First-principles data

| Formula | Space group | System | Method | Remark | Result |
|---|---|---|---|---|---|
| an isolated pair of neutral O and K atoms | - | lowest electronic state found, spin-unrestricted | scalar-relativistic CCSD(T) | unlike r2SCAN's | net number of unpaired spins (0.15 Å apart) 1; net number of unpaired spins (0.2 Å apart) 1; net number of unpaired spins (0.25 Å apart) 1; net number of unpaired spins (0.3 Å apart) 1 |
| one K atom on free-standing monolayer h-BN with a four-atom hole (one N and its three neighbours) | - | - | r²SCAN+rVV10 | this method missed its lab check | binding energy (at its deepest site, against the free atom, positive if bound) 4.65 eV; energy relative to the free atom (at the transition state for passing through) -4.23 eV; energy relative to bulk K (at its deepest site) -3.73 eV; energy relative to bulk K (at the transition state for passing through) -3.31 eV; energy relative to an adatom on the pristine sheet (at its deepest site) -4.45 eV; energy relative to an adatom on the pristine sheet (at the transition state for passing through) -4.04 eV |
| metathesis reaction Al(CH3)2Cl + SiH2Cl2 → Al(CH3)Cl2 + SiH2ClCH3 in the gas phase | - | - | transition-state theory with Eckart tunneling on PBE0-D3(BJ)//ωB97X-D3(BJ) | not checked against measurements | log10 of the rate constant in cm³ molecule⁻¹ s⁻¹ (100 °C, high-pressure limit) -24.9; log10 of the rate constant in cm³ molecule⁻¹ s⁻¹ (200 °C, high-pressure limit) -22.9; log10 of the rate constant in cm³ molecule⁻¹ s⁻¹ (300 °C, high-pressure limit) -21.5; log10 of the rate constant in cm³ molecule⁻¹ s⁻¹ (400 °C, high-pressure limit) -20.5 |
| the gas-phase reaction GaMe2(nPr) → GaMe2 + nPr | - | - | PBE0-D3(BJ) | - | Ga-C distance to the leaving ligand in the reactant 1.973 Å; total Wiberg-Mayer bond order to the leaving ligand 0.86; relaxed force constant of the bond that breaks 217 N/m; Bader charge on the leaving ligand in the reactant -0.42 e; electronic dissociation energy to unrelaxed fragments 337 kJ/mol |
| 2H-MoS2:P (P63/mmc, [P] = 7.7×10²⁰ cm⁻³, 2.08% of S sites) | - | layered bulk, periodic dopants (q = 0), undoped r2SCAN+rVV10 cell, w/o SOC | LAK on r²SCAN+rVV10 geometries | not checked against measurements | Fermi level below the valence band edge 0.360 eV; Fermi level below the conduction band edge 1.363 eV |
| gaseous SiMe2(OEt)2 | - | name: diethoxydimethylsilane | ωB97M-V without VV10//ωB97X-D3(BJ) | not checked against measurements | mean static electronic polarizability 15.9 Å³ |
| Li5Ni3N3 | P-62m, hexagonal | geometry optimized at the r²SCAN level | HSE06 | - | product ρλ of resistivity and mean free path (constant mean free path, along a) 219 ×10⁻¹⁶ Ω m²; product ρλ of resistivity and mean free path (constant mean free path, along c) 3.97 ×10⁻¹⁶ Ω m²; product ρλ of resistivity and mean free path (constant mean free path, from the conductivity's mean over directions) 11.5 ×10⁻¹⁶ Ω m² |
| cyclo[CH2CH2CH2CHCHCH] adsorbed on Si-terminated Mo5Si3(110) | - | - | optB88-vdW//rev-vdW-DF2 | the same calculation in rev-vdW-DF2 missed its lab check | formation energy (against CH4(g) and H2(g)) 4.51 eV |
| gas-phase dissociative electron attachment e⁻ + Rh(allyl)(CO)2 → Rh(allyl)(CO)⁻ + CO | - | - | ωB97M-V//ωB97X-D3(BJ) | not checked against measurements | thermochemical threshold energy at 0 K 1.00 eV |
| Mo(C6H6)2 adsorbed on Si(100)-(2×1), with one OH and one H on each dimer, and every OH on the same side of the row | - | coverage 0.85 per nm², intact | r²SCAN+rVV10 | not checked against measurements; the gap nearly closes, so it's sensitive to the cell and method | adsorption energy (negative if bound) -0.73 eV |
| next CO adsorbed on the (111) face of iridium with an existing adlayer of 3.9 CO/nm² | - | cell cross-section 1.03 nm^2 | rev-vdW-DF2 | this method missed its lab check on clean surfaces | adsorption energy (negative if bound) -1.93 eV; change in adsorption energy from the clean surface (positive if weaker) 0.25 eV |
| gaseous GeO | - | name: germanium monoxide | binary-encounter-Bethe (BEB) theory on Hartree-Fock orbitals with an ωB97M-V threshold | not checked against measurements | electron energy at the peak of the ionization cross section 74 eV |
| uncharged 180° domain wall in a CuInP2S6-type monolayer of CuInP2S6 | - | started between two rows of mobile ions, two walls per 2 cells | PBEsol | not checked against measurements; the wall may be at a saddle, and functionals differ widely | wall energy (negative if stripes are preferred) -3.67 meV/Å; peak polar displacement between the walls as a share of the uniform layer's 1.01 |
| gas-phase dissociation tBuF → CH3CFCH3 + CH3 | - | parent molecule: tert-butyl fluoride | B2GP-PLYP-D3(BJ)//ωB97X-D3(BJ) | not checked against measurements | bond dissociation energy at 0 K 3.70 eV |
| interstitial H atom in the vicinity of the a-Al2O3/a-InGa3Zn2O8 interface | - | depth of 2.6 Å in amorphous Al2O3 from interface 1, 1 O neighbor(s) in charge state +1, 1 Al neighbor(s) in charge state -1 | r2SCAN | one site in one model; one charge is only metastable; the same calculation in HSE06 missed its lab check | transition level above valence band of amorphous InGa3Zn2O8 (+1/0) 4.75 eV; transition level above valence band of amorphous InGa3Zn2O8 (+1/-1) 3.14 eV |
| amorphous 1:1:4 indium-gallium-zinc oxide | - | Ga atom (bonded to 4 O; 3.86 Å from the defect) at an O vacancy (charge +2; the missing O was bonded to 1 In and 3 Zn; nearest metals Zn at 1.9 Å, Zn at 2.1 Å, In at 2.2 Å, Zn at 2.5 Å and Zn at 3.6 Å) | r2SCAN | such values missed their lab check; a learned potential made the glass | quadrupole coupling C_Q of ⁷¹Ga -18.7 MHz; field-gradient asymmetry η 0.44 |
| bare MgO (100) substrate | - | surface Mg atom (bonded to 5 O, and to C of the adsorbate; level with the adsorbate-free surface's top heavy atom) beside intact adsorbed AlMe3, adsorbed at an areal density of 0.71/nm² | HSE06 ΔSCF on r²SCAN+rVV10 geometries | its lab check passed, but had no case like this; its calibration, in a metal, may not carry over | core-level Mg 2p3/2 binding energy (from the vacuum level of the adsorbate-free surface, calibrated to one measured line) 53.86 eV |
| Mg2Ni3Si Laves phase | - | - | r²SCAN with spin–orbit coupling | not checked against measurements | product ρλ of resistivity and mean free path (constant mean free path, along a) 28.2 ×10⁻¹⁶ Ω m²; product ρλ of resistivity and mean free path (constant mean free path, along c) 9.08 ×10⁻¹⁶ Ω m²; product ρλ of resistivity and mean free path (constant mean free path, averaged over directions) 16.6 ×10⁻¹⁶ Ω m² |
| isolated neutral N–As atom pair | - | zero of energy at infinitely separated atoms, lowest electronic state obtained | scalar-relativistic r²SCAN | not checked against measurements | interaction energy (1.5 Å apart) -4.338 eV |
| reaction Mo((CH3)3CN)2(CH3)Cl* + H* → Mo((CH3)3CN)2Cl* + CH4* on Mo(110) | - | - | optB88-vdW//rev-vdW-DF2 | the same calculation in rev-vdW-DF2 missed its lab check; a ligand is bound by another atom than usual; further bonds break past the saddle | activation barrier from the separately adsorbed reactants 1.08 eV |
| wurtzite AlN | - | substitutional phosphorus impurity at the nitrogen site (P_N), uncharged defects, concentration 1×10^20 cm^-3 | PBEsol (partly with r²SCAN force constants) + T-matrix and Boltzmann transport | the same calculation in r2SCAN missed its lab check | mean phonon-defect scattering rate from the mass change alone (2 THz) 0.054 ns⁻¹; mean phonon-defect scattering rate from the mass change alone (3 THz) 0.30 ns⁻¹; mean phonon-defect scattering rate from the mass change alone (4 THz) 1.1 ns⁻¹; mean phonon-defect scattering rate from the mass change alone (6 THz) 9.8 ns⁻¹; mean phonon-defect scattering rate from the mass change alone (8 THz) 17 ns⁻¹; mean phonon-defect scattering rate from the mass change alone (12 THz) 13 ns⁻¹ |
| amorphous 1:2:1 indium-gallium-zinc oxide | - | O atom (bonded to 1 In, 1 Ga and 1 Zn at 1.82 to 2.12 Å), pristine, quenched model 1 | HSE06 on r²SCAN geometries | such values missed their lab check; a learned potential made the glass | quadrupole coupling C_Q of ¹⁷O 4.77 MHz |
| bare GaAs (110) substrate | - | surface Ga atom (bonded to 3 As, and to O of the adsorbate; 0.5 Å below the adsorbate-free surface's top heavy atom; one of 2 alike) beside reacted O3 (split into O2 (on As and Ga) and O (on Ga)), adsorbed at an areal density of 0.74/nm² | r²SCAN ΔSCF on r²SCAN+rVV10 geometries | its lab check passed, but had no case like this; other products may be lower | core-level Ga 2p3/2 binding-energy shift (relative to the substrate's own line) 0.19 eV; initial-state part of the Ga 2p3/2 shift (relative to the substrate's own line) -0.19 eV; final-state (screening) part of the Ga 2p3/2 shift (relative to the substrate's own line) 0.38 eV |
| borosilicate glass with an atomic ratio B:Si = 4:15 (modeled as Si30B8O72) | - | reaction B-O + NH3 → B-NH2 + H-O of one molecule with one B-O bond, minimum encountered when sampling such bonds | rev-vdW-DF2 on r²SCAN+rVV10 geometries | barely checked against measurements; the glass is a bond-switching model; probably about 0.2 eV too low, to judge by coupled cluster on molecules | transition-state energy (relative to the free gas and the empty glass) 0.34 eV |